Calculated properties

r2SCAN run on Cr2Ga2V (space group #12) (remark: metallic, and in good metals electrons carry most of the heat) finished: B/G = 1.32, longitudinal wave speed cL = 5.59 km s⁻¹, transverse speed of sound = 3.44 km s⁻¹, average sound velocity = 3.79 km s⁻¹, Debye temperature TD = 463 K, amorphous limit of the lattice thermal conductivity = 1.2 W/(m K)